Computed values

HSE06-D3(BJ)//r²SCAN+rVV10 run on bare siloxane-terminated α-quartz SiO2(0001), reaction N2H4 → NHNH2* + H* (dissociative adsorption), 1.44 nm² cell (remark: one edge is a state of the slab's back; the saddle covers only part of the step; the saddle may be that of another motion) finished: theoretical gap of the thin slab with its surface states (at the transition state) = 4.88 eV
HSE06-D3(BJ)//r²SCAN+rVV10 run on dimer-reconstructed diamond(100)-(2×1) capped with one H per dimer atom, etch step (*C)2(*CH)CH + HF(g) + HF(g) → (*C)2(*CH)CF + HF(g) + H2(g) (HF replacing H, with a second HF as the proton's relay), 1.01 nm² cell (remark: its k-points omit Γ, so the gap may be too wide) finished: theoretical gap of the thin slab with its surface states (before the step) = 4.62 eV, highest occupied level of the slab (before the step, relative to vacuum) = -5.11 eV, lowest unoccupied level of the slab (before the step, relative to vacuum) = -0.49 eV, theoretical gap of the thin slab with its surface states (after the step, with any gaseous product gone) = 4.62 eV, highest occupied level of the slab (after the step, with any gaseous product gone, relative to vacuum) = -5.44 eV, lowest unoccupied level of the slab (after the step, with any gaseous product gone, relative to vacuum) = -0.82 eV
r²SCAN+rVV10 run on (100)-oriented Si0.5Ge0.5 with a 2×1 surface whose dimer atoms each carry one Cl, etch step (*Ge)GeCl3 + *Si-Cl → *Ge-*Si + GeCl4(g), where the two that stay were already bonded before the step (GeCl4 leaving, with a neighbour's Cl; once the site has reacted with 2 HCl), at the Ge that starts bonded to Cl at 2.15, Cl at 2.15, Cl at 2.16 and Ge at 2.49 Å, whose 2.49 Å bond breaks, 1.22 nm² cell (remark: includes the strain of a crowded layer; its k-points omit Γ, so the gap may be too wide; one random arrangement of the alloy) finished: theoretical gap of the thin slab with its surface states (before the step) = 1.65 eV, theoretical gap of the thin slab with its surface states (at the transition state) = 0.23 eV
r²SCAN+rVV10 run on β-Si3N4(0001) with 6.0 NH2 and 6.0 NH per nm², reaction N-Ta(NMe2)4* + N2H4 → N-Ta(NMe2)3(NHNH2)* + HNMe2 (co-reactant's ligand exchange; following N-H* + Ta(NMe2)5 → N-Ta(NMe2)4* + HNMe2; the grafted Ta is bonded to one NH of the surface), 1.50 nm² cell finished: theoretical gap of the thin slab with its surface states (before the step) = 3.41 eV, theoretical gap of the thin slab with its surface states (at the transition state) = 2.89 eV, theoretical gap of the thin slab with its surface states (after the step, with any gaseous product gone) = 3.05 eV
HSE06-D3(BJ)//r²SCAN+rVV10 run on a-InGaZnO4 at a surface coverage of 6.9 OH/nm², reaction O-H* + O-TiCl3* → (O)2TiCl2* + HCl (later ligand exchange; following O-H* + TiCl4 → O-TiCl3* + HCl; the grafted Ti is bonded to one O and one OH of the surface), 1.16 nm² cell (remark: one patch of a glass that a learned potential made) finished: theoretical gap of the thin slab with its surface states (before the step) = 2.94 eV, highest occupied level of the slab (before the step, relative to vacuum) = -7.34 eV, lowest unoccupied level of the slab (before the step, relative to vacuum) = -4.40 eV, theoretical gap of the thin slab with its surface states (at the transition state) = 3.00 eV, theoretical gap of the thin slab with its surface states (after the step, with any gaseous product gone) = 2.98 eV, highest occupied level of the slab (after the step, with any gaseous product gone, relative to vacuum) = -7.33 eV
HSE06-D3(BJ)//r²SCAN+rVV10 run on monoclinic HfO2(-111) hydroxylated to 2.3 terminal OH/nm² and 2.3 bridging OH/nm², reaction OH* + H2O2 → OOH* + H2O (surface group's replacement), 1.31 nm² cell (remark: the reference surface relaxed to a lower form; the surface rearranged as it relaxed) finished: theoretical gap of the thin slab with its surface states (before the step) = 5.86 eV, highest occupied level of the slab (before the step, relative to vacuum) = -7.53 eV, lowest unoccupied level of the slab (before the step, relative to vacuum) = -1.67 eV, theoretical gap of the thin slab with its surface states (after the step, with any gaseous product gone) = 5.79 eV, highest occupied level of the slab (after the step, with any gaseous product gone, relative to vacuum) = -7.40 eV, lowest unoccupied level of the slab (after the step, with any gaseous product gone, relative to vacuum) = -1.62 eV
HSE06-D3(BJ)//r²SCAN+rVV10 run on GaN(10-10) surface with one OH on every surface Ga atom and one H on every surface N atom, etch step *Ga + *OH + HF(g) + NH3(g) → *Ga-F + H2O(g) + NH3(g) (HF turning OH into H2O, with NH3 as the proton's relay), 0.99 nm² cell finished: theoretical gap of the thin slab with its surface states (before the step) = 3.84 eV, highest occupied level of the slab (before the step, relative to vacuum) = -7.13 eV, lowest unoccupied level of the slab (before the step, relative to vacuum) = -3.30 eV, theoretical gap of the thin slab with its surface states (after the step, with any gaseous product gone) = 3.84 eV, highest occupied level of the slab (after the step, with any gaseous product gone, relative to vacuum) = -7.41 eV, lowest unoccupied level of the slab (after the step, with any gaseous product gone, relative to vacuum) = -3.57 eV
HSE06-D3(BJ)//r²SCAN+rVV10 run on (110)-oriented germanium in which every top surface atom carries one H atom, etch step (*Ge)(*GeH)GeCl2 + HCl(g) → (*Ge)GeCl3 + *GeH2 (HCl breaking the Ge-Ge chain bond; once the site has reacted with 1 HCl), 1.36 nm² cell (remark: its k-points omit Γ, so the gap may be too wide) finished: theoretical gap of the thin slab with its surface states (before the step) = 2.11 eV, highest occupied level of the slab (before the step, relative to vacuum) = -5.55 eV, lowest unoccupied level of the slab (before the step, relative to vacuum) = -3.44 eV
HSE06-D3(BJ)//r²SCAN+rVV10 run on Si(110), with one H on each top Si atom, etch step Cl2(g) → Cl (on a further Si) + Cl (on the site's own Si and its neighbour Si), with the surface's Si-Si and Si-Si parted (the first reaction of Cl2 near the Si-Si back bond of (*Si)(*SiH)2SiCl), 1.25 nm² cell (remark: its k-points omit Γ, so the gap may be too wide) finished: theoretical gap of the thin slab with its surface states (before the step) = 2.52 eV, highest occupied level of the slab (before the step, relative to vacuum) = -5.72 eV, lowest unoccupied level of the slab (before the step, relative to vacuum) = -3.20 eV, theoretical gap of the thin slab with its surface states (at the transition state) = 1.55 eV, theoretical gap of the thin slab with its surface states (with the products adsorbed) = 2.02 eV
HSE06-D3(BJ)//r²SCAN+rVV10 run on rutile-structured GeO2 (110) surface without adsorbates, etch step (*O)GeCl4 → the surface without it + GeCl4(g) (GeCl4 leaving; once the site has reacted with 4 HCl), 1.07 nm² cell (remark: sensitive to the slab's thickness) finished: theoretical gap of the thin slab with its surface states (before the step) = 2.61 eV, highest occupied level of the slab (before the step, relative to vacuum) = -8.46 eV, lowest unoccupied level of the slab (before the step, relative to vacuum) = -5.85 eV, theoretical gap of the thin slab with its surface states (after the step, with any gaseous product gone) = 3.54 eV, highest occupied level of the slab (after the step, with any gaseous product gone, relative to vacuum) = -8.12 eV, lowest unoccupied level of the slab (after the step, with any gaseous product gone, relative to vacuum) = -4.58 eV
r²SCAN+rVV10 run on clean a-Al2O3 surface, etch step CHF3(g) → CF2 (near the surface, with no covalent bond to it) + F (on 1 Al) + H (on 1 O) (CHF3 breaking its C-F bond), 1.11 nm² cell (remark: one patch of a glass that a learned potential made; other bonds change too) finished: theoretical gap of the thin slab with its surface states (at the transition state) = 4.22 eV
HSE06-D3(BJ)//r²SCAN+rVV10 run on 4H-SiC(0001), with one H on each top Si atom, etch step (*C)3Si• + C2F6(g) → (*C)3SiF + CF3(CF2)(g) (the dangling bond taking F from C2F6), 0.98 nm² cell (remark: on the hexagonally stacked one of this polytype's two terraces) finished: theoretical gap of the thin slab with its surface states (before the step) = 2.21 eV, highest occupied level of the slab (before the step, relative to vacuum) = -5.63 eV, lowest unoccupied level of the slab (before the step, relative to vacuum) = -3.42 eV, theoretical gap of the thin slab with its surface states (at the transition state) = 1.22 eV, theoretical gap of the thin slab with its surface states (after the step, with any gaseous product gone) = 3.42 eV, highest occupied level of the slab (after the step, with any gaseous product gone, relative to vacuum) = -6.71 eV
HSE06-D3(BJ)//r²SCAN+rVV10 run on clean AlAs(110), reaction Sb2(g) → Sb2* (adsorption of a growth species), 1.36 nm² cell (remark: its k-points omit Γ, so the gap may be too wide) finished: theoretical gap of the thin slab with its surface states (before adsorption) = 2.20 eV, highest occupied level of the slab (before adsorption, relative to vacuum) = -6.00 eV, lowest unoccupied level of the slab (before adsorption, relative to vacuum) = -3.80 eV, theoretical gap of the thin slab with its surface states (with the molecule adsorbed) = 1.86 eV, highest occupied level of the slab (with the molecule adsorbed, relative to vacuum) = -5.52 eV, lowest unoccupied level of the slab (with the molecule adsorbed, relative to vacuum) = -3.65 eV